First-principles data

crystal; symmetry; system; theory; result; experiment
Ca3GeO; Pnma; -; r²SCAN; largest eigenvalue of κ_lat (r2SCAN, phonon BTE, T = 300 K) 2.98 W/m·K; -
Ga4GeSb2Se; I-4; temperature: 300; r²SCAN; "largest eigenvalue of κ_lat (r2SCAN, phonon BTE, T = 300 K) 10.65 W/m·K; lattice contribution to the thermal conductivity at room temperature (directional average, single isotope per element, r2SCAN + BTE) 10.24 W/m·K; four-phonon scattering fraction for heat-carrying modes at room temperature from the Boltzmann transport equation with r2SCAN 8.9 %; phonon mean free path at 50% cumulative lattice thermal conductivity at room temperature (BTE, r2SCAN) 115.3 nm; κL along a at room temperature (BTE, r2SCAN) 10.65 W/m·K; b-axis κl at room temperature obtained by solving the BTE with the r²SCAN functional 10.65 W/m·K"; -
MgHg2S3; Imm2; -; r2SCAN+rVV10; largest eigenvalue of κ_lat (r2SCAN, phonon BTE, T = 300 K) 1.61 W/m·K; -
tellurantimony (antimony telluride); -; temperature: 300; r2SCAN+D4; "largest eigenvalue of κ_lat (r2SCAN, phonon BTE, T = 300 K) 1.93 W/m·K; lattice contribution to the thermal conductivity at room temperature (directional average, single isotope per element, r2SCAN + BTE) 1.50 W/m·K; four-phonon scattering fraction for heat-carrying modes at room temperature from the Boltzmann transport equation with r2SCAN 8.9 %; phonon mean free path at 50% cumulative lattice thermal conductivity at room temperature (BTE, r2SCAN) 15.9 nm; κL along a at room temperature (BTE, r2SCAN) 1.93 W/m·K; b-axis κl at room temperature obtained by solving the BTE with the r²SCAN functional 1.93 W/m·K"; thermal conductivity 4 W/(m K) (in the basal plane, bulk, approximate)
SiTe; Cmc21; -; r2SCAN+D4; "largest eigenvalue of κ_lat (r2SCAN, phonon BTE, T = 300 K) 14.32 W/m·K; increase in lattice thermal conductivity on isotopic purification at room temperature (dispersion-corrected r2SCAN) 4.89 %"; -
CaZnSiO4·H2O; Cc; -; r²SCAN; largest eigenvalue of κ_lat (r2SCAN, phonon BTE, T = 300 K) 4.97 W/m·K; -
LaY3O6; Ia-3; -; r²SCAN; largest eigenvalue of κ_lat (r2SCAN, phonon BTE, T = 300 K) 7.07 W/m·K; -
wolframite-type ScNbO4; P2/c; -; r²SCAN; largest eigenvalue of κ_lat (r2SCAN, phonon BTE, T = 300 K) 10.46 W/m·K; -
tungsten diselenide; R3m; -; r2SCAN+rVV10; largest eigenvalue of κ_lat (r2SCAN, phonon BTE, T = 300 K) 55.95 W/m·K; -
CaCu2O4; I41/a; -; r2SCAN+rVV10; largest eigenvalue of κ_lat (r2SCAN, phonon BTE, T = 300 K) 22.09 W/m·K; -
SrCa(O2)2; C2; -; r²SCAN; largest eigenvalue of κ_lat (r2SCAN, phonon BTE, T = 300 K) 6.04 W/m·K; -
RbInO2; R-3m; -; r²SCAN; largest eigenvalue of κ_lat (r2SCAN, phonon BTE, T = 300 K) 9.25 W/m·K; -
K4OsO6; R-3c; -; r²SCAN; largest eigenvalue of κ_lat (r2SCAN, phonon BTE, T = 300 K) 1.44 W/m·K; -
Li4Ca3P4; Immm; -; r²SCAN; largest eigenvalue of κ_lat (r2SCAN, phonon BTE, T = 300 K) 6.05 W/m·K; -
magnesium tetraphosphide; P21/c; -; r²SCAN; largest eigenvalue of κ_lat (r2SCAN, phonon BTE, T = 300 K) 9.18 W/m·K; -
Cu2ZnSiTeSe3; Cm; -; r²SCAN; largest eigenvalue of κ_lat (r2SCAN, phonon BTE, T = 300 K) 5.51 W/m·K; -
TlTiSbO6; P312; -; r²SCAN; largest eigenvalue of κ_lat (r2SCAN, phonon BTE, T = 300 K) 6.66 W/m·K; -
cubic K2Sn2O3; -; -; r2SCAN+rVV10; largest eigenvalue of κ_lat (r2SCAN, phonon BTE, T = 300 K) 1.51 W/m·K; -
silver orthogermanate; P42/n; -; r²SCAN; largest eigenvalue of κ_lat (r2SCAN, phonon BTE, T = 300 K) 0.97 W/m·K; -
RuMo2Se4; P-1; -; r²SCAN; largest eigenvalue of κ_lat (r2SCAN, phonon BTE, T = 300 K) 10.02 W/m·K; -
ilmenite-type ZnTiO3; R-3; -; r2SCAN+rVV10; largest eigenvalue of κ_lat (r2SCAN, phonon BTE, T = 300 K) 7.29 W/m·K; -
RaPb3O4; P-62c; -; r²SCAN; largest eigenvalue of κ_lat (r2SCAN, phonon BTE, T = 300 K) 2.44 W/m·K; -
AgGaTeSe; Cc; -; r2SCAN+rVV10; largest eigenvalue of κ_lat (r2SCAN, phonon BTE, T = 300 K) 1.00 W/m·K; -
SmMoO4F; P21/c; -; r²SCAN; largest eigenvalue of κ_lat (r2SCAN, phonon BTE, T = 300 K) 2.47 W/m·K; -
Tl2P2S6; Immm; -; r2SCAN+rVV10; largest eigenvalue of κ_lat (r2SCAN, phonon BTE, T = 300 K) 0.53 W/m·K; -
ordered Ga0.25Al1.75O3; R-3; -; r²SCAN; "largest eigenvalue of κ_lat (r2SCAN, phonon BTE, T = 300 K) 20.52 W/m·K; relative increase in r²SCAN κ_lat at room temperature on removing phonon-isotope scattering 0.4 %"; -
La3Al5O12 garnet; -; -; r²SCAN; largest eigenvalue of κ_lat (r2SCAN, phonon BTE, T = 300 K) 7.77 W/m·K; -
Mg2GeO4; Imma; -; r²SCAN; largest eigenvalue of κ_lat (r2SCAN, phonon BTE, T = 300 K) 22.98 W/m·K; -
HgBeSe2; I-42d; temperature: 300; r²SCAN; "largest eigenvalue of κ_lat (r2SCAN, phonon BTE, T = 300 K) 1.60 W/m·K; lattice contribution to the thermal conductivity at room temperature (directional average, single isotope per element, r2SCAN + BTE) 1.55 W/m·K; four-phonon scattering fraction for heat-carrying modes at room temperature from the Boltzmann transport equation with r2SCAN 26.0 %; phonon mean free path at 50% cumulative lattice thermal conductivity at room temperature (BTE, r2SCAN) 70.7 nm; κL along a at room temperature (BTE, r2SCAN) 1.60 W/m·K; b-axis κl at room temperature obtained by solving the BTE with the r²SCAN functional 1.60 W/m·K"; -
Rb2GeS3; C2/m; temperature: 300; r²SCAN; "largest eigenvalue of κ_lat (r2SCAN, phonon BTE, T = 300 K) 0.65 W/m·K; lattice contribution to the thermal conductivity at room temperature (directional average, single isotope per element, r2SCAN + BTE) 0.55 W/m·K; four-phonon scattering fraction for heat-carrying modes at room temperature from the Boltzmann transport equation with r2SCAN 27.0 %; phonon mean free path at 50% cumulative lattice thermal conductivity at room temperature (BTE, r2SCAN) 6.3 nm; κL along a at room temperature (BTE, r2SCAN) 0.50 W/m·K; b-axis κl at room temperature obtained by solving the BTE with the r²SCAN functional 0.65 W/m·K"; -
CuAu-ordered Ga0.5Al0.5As; P-4m2; -; r2SCAN+rVV10; largest eigenvalue of κ_lat (r2SCAN, phonon BTE, T = 300 K) 45.30 W/m·K; -
niobium pentoxide; Pmmn; -; r²SCAN; largest eigenvalue of κ_lat (r2SCAN, phonon BTE, T = 300 K) 10.72 W/m·K; -